the gas-phase reaction Pb(OH)4 → Pb(OH)3 + OH by PBE0-D3(BJ) → Pb-O distance to the leaving ligand in the reactant 2.046 Å, total Wiberg-Mayer bond order to the leaving ligand 0.74, relaxed force constant of the bond that breaks 278 N/m, Bader charge on the leaving ligand in the reactant -0.52 e, electronic dissociation energy to unrelaxed fragments 257 kJ/mol